| Crystal | Symmetry | Case | Theory | Result |
|---|---|---|---|---|
| Mn3 Sn2 Ta2 V1 | Amm2 | - | PBE | density of states within about 0.4 eV of the Fermi energy 0.913 states/eV per atom; DOS spin polarization near EF -1.85 %; largest single-site spin moment (m_max) 1.865 μ_B |
| Co | Fm-3m | (111) surface, 22.0 Å film | PBE | magnetic moment 1.64 μ_B/atom |
| ordered Hf₀.₅Ti₀.₅Si₂ (110) | F222 | slab thickness = 4.2 Å | PBEsol | workfunction 3.66 eV |
| ordered Ge₀.₅Si₀.₅O₂ | Pmmm | - | PBEsol | a 2.785 angstrom; b 6.097 angstrom; c lattice constant 6.111 angstrom |